Simulation summary

Task: estimate the DFT (r2SCAN) result for Ta migration by the interstitial mechanism in alpha-Al2O3 (R-3c) (path: the lowest for long-range travel along one line, charge +2) (remark: a rival form or path lies close; the supercell may bias an open shell's anisotropy; not checked against measurements).
Answer: migration energy Em at ΔV/V0 = -1.5% (hydrostatic) 2.784 eV, migration energy Em at ΔV/V0 = +1.5% (hydrostatic) 2.704 eV, Em at -2% biaxial (001) in-plane strain 2.741 eV, Em at +2% biaxial (001) in-plane strain 2.679 eV, diffusion barrier for the most favourable orientation under uniaxial [100] loading, strain -1% 2.746 eV and diffusion barrier for the most favourable orientation under uniaxial [100] loading, strain +1% 2.727 eV

Task: estimate the DFT (r2SCAN) result for V migration by the interstitial mechanism in alpha-quartz GeO2 (P3121) (path: the lowest for long-range travel along one line, charge +2) (remark: a rival form or path lies close; the supercell may bias an open shell's anisotropy; not checked against measurements).
Answer: migration energy Em at ΔV/V0 = -1.5% (hydrostatic) 0.349 eV, migration energy Em at ΔV/V0 = +1.5% (hydrostatic) 0.367 eV, Em at -2% biaxial (001) in-plane strain 0.331 eV, Em at +2% biaxial (001) in-plane strain 0.362 eV, diffusion barrier for the most favourable orientation under uniaxial [100] loading, strain -1% 0.354 eV and diffusion barrier for the most favourable orientation under uniaxial [100] loading, strain +1% 0.345 eV